Computed values

Crystal, Symmetry, Functional, Remark, Electron band mass [m₀]
triclinic Mg₄Cd₂Te₃S₃, P1, TASK, -, 0.31
rhombohedral CaAgSeBr, R3̄m, LDA (VWN), -, 0.27
rhombohedral InSc₂AlSb₄, R3m, DFT (r2SCAN), -, 1.64
cubic perovskite CsHgF₃, -, DFT (PBEsol), -, 0.32
trigonal CsSrTlI₆, P312, TASK, -, 1.59
monoclinic Lu₂S₂O₆ClF, Pm, DFT (PBEsol), doubtful, 1.29
LiH2I, Pmmn, r2SCAN+D3(BJ), -, 0.75
Sr2CaMgZn2N4, Amm2, hybrid DFT (HSE06), -, 0.27
rhombohedral FrRuF₆, R3̄m, HSE03, doubtful, 6.57
MgCdZnS3, P1, DFT (PBEsol), -, 0.19
tetragonal CsLiHgSe₂, I4̄m2, mTASK, -, 0.30
Mg2Zn4Se3S2Te, P1, hybrid DFT (HSE06), -, 0.17
triclinic Sn₃GeS₈, P1, DFT (PBEsol), -, 0.30
cubic TaAlF₆, Fm3̄m, hybrid DFT (HSE06), -, 2.77
CsKAuBi, Ama2, AM05, -, 0.22
trigonal BaCa₂Bi₂, P3̄m1, PBEsol+D3(BJ), -, 0.47